Simulation summary

compound  system  method  remark  Hf 4f7/2 binding energy shift relative to the substrate peak [eV]
non-crystalline HfO₂ carrying 6.7 fluorine atoms per nm² of surface  surface Hf atom (bonded to 4 O and 2 F, and to F of the adsorbate; 3.3 Å below the adsorbate-free surface's top heavy atom) beside intact adsorbed MoF6, areal coverage of 0.84 per square nanometer  HSE06 ΔSCF on r²SCAN+rVV10 geometries  its lab check passed, but had no case like this; one small patch, and a learned potential made the glass; the surface is metastable, as it has a lower form; a bond of the surface opens; less sure for a transition metal in a compound  0.85